Computed values

crystal; symmetry; case; theory; remark; result
PbGe3C2; P3m1, trigonal; -; DFT (r2SCAN); -; "cell parameter a 3.674 Å; lattice constant c 9.180 Å; crystallographic density D_x 6.951 g cm⁻³; nearest-neighbor distance averaged over all atoms 2.062 Å; shortest Ge–neighbor distance in the first coordination shell 1.948 Å; longest Ge bond length in the first coordination shell 2.199 Å"
CsCl-type CoSi; Pm-3m, cubic; under uniaxial strain of -1% in the [111] direction; PET-OMat-S (machine-learned potential); -; atomic volume 11 Å^3/atom
CaAl2Se2S2; P-4, tetragonal; -; SCAN0; -; computed minimum direct band gap 5.604 eV
TaNb4Ru5; P2/m; at 2.5 GPa; DFT (r2SCAN); -; "cell parameter a 6.922 Å; b 3.060 Å; lattice constant c 7.437 Å; crystallographic density D_x 11.22 g cm⁻³; nearest-neighbor distance averaged over all atoms 2.634 Å; shortest Ta–neighbor distance in the first coordination shell 2.626 Å"
TaPt5; P-62m, hexagonal; -; SCAN; doubtful: it includes the strain energy of another functional's geometry; ΔH_f -0.5 eV per atom
BeCu2GeS4; Aem2, orthorhombic; -; SevenNet-0 (machine-learned potential); -; bulk modulus B_0 73 GPa
ordered GeSe0.5Te0.5; -; freestanding sheet, uniaxially strained by -1.5% along a shortest lattice vector; hybrid DFT (HSE06); doubtful; E_vac − E_VBM 4.1 eV
MoSTe; R-3m, rhombohedral; -; rev-vdW-DF2; -; atomic volume 21 Å^3/atom
ilmenite-type CuVO3; R-3, rhombohedral; under uniaxial strain of +3% in the [0001] direction; r2SCANh; -; computed minimum direct band gap 1.336 eV
CoNiInSb; Pmma, orthorhombic; +1.5% (100) biaxial strain; DFT (PBEsol); -; atomic volume 17 Å^3/atom
TiMo4In; F-43m, cubic; -; PET-OMat-S (machine-learned potential); -; atomic volume 17 Å^3/atom
Zr2TiSn2Se10; P3m1, trigonal; uniaxially strained by -2.4% along [1-100], zero transverse strain; rev-vdW-DF2; -; computed bandgap energy 0.0 eV